{"formula": "C vacancy with added H near the interface of nitrided SiO2 on the polar faces of 4H-SiC", "case": "nitrided SiO2/4H-SiC interface 1 (Si face, (0001)), 3.8 Å into the 4H-SiC", "xc": "HSE06 hybrid DFT", "remark": "one site in one model; one charge is only metastable; the passivant doesn't stay bonded at the defect; the defect moves or rebonds away from this site; this method missed its lab check", "thermodynamic charge-state transition energy (-1/-2) measured from the valence band top of 4H-SiC [eV]": 3.32}
{"formula": "interstitially incorporated C close to where the Al2O3 film meets the 4H-SiC(0001) substrate", "case": "a-Al2O3 on 4H-SiC(000-1), C face, interface 2, 0.6 Å into the Al2O3, neighbours 1 C, 1 O at q = +2, 1 Al, 1 C, 1 O at q = -4", "xc": "r2SCAN meta-GGA", "remark": "one site in one model; a metastable level in HSE06; includes a wider rearrangement of the stack; not converged with the cell's size; the same calculation in HSE06 missed its lab check", "thermodynamic charge-state transition energy (-1/-2) measured from the valence band top of 4H-SiC [eV]": 0.76, "thermodynamic charge-state transition energy (-2/-3) measured from the valence band top of 4H-SiC [eV]": 1.43, "thermodynamic charge-state transition energy (-3/-4) measured from the valence band top of 4H-SiC [eV]": 1.14}